| Compound | System | Theory | Remark | Saturation density of molecules, until sites are exhausted or further molecules bind over 0.5 eV more weakly than the first [molecules per nm²] |
|---|---|---|---|---|
| SiOCH, modeled as methylated amorphous SiO2 with 2.8 Si-CH3 and 1.4 OH per nm² | inhibitor layer of benzotriazole (bound by benzotriazole + OH* → C6H4N3* + H2O), 1.45 nm² cell | HSE06-D3(BJ)//r2SCAN+rVV10 | r2SCAN+rVV10 missed its lab check on layers' densities and losses; another form might fill its gaps; one patch of a glass that a learned potential made; the full layer is unfavourable at 200 °C and 100 Pa; the slab may have a lower form; this layer may not form | 0.7 |
| OH-terminated amorphous HfO2 (6.7 OH nm⁻²) | inhibitor layer of methanethiol (bound by MeSH + OH* → CH3S* + H2O), 1.19 nm² cell | HSE06-D3(BJ)//r2SCAN+rVV10 | r2SCAN+rVV10 missed its lab check on layers' densities and losses; one patch of a glass that a learned potential made | 3.3 |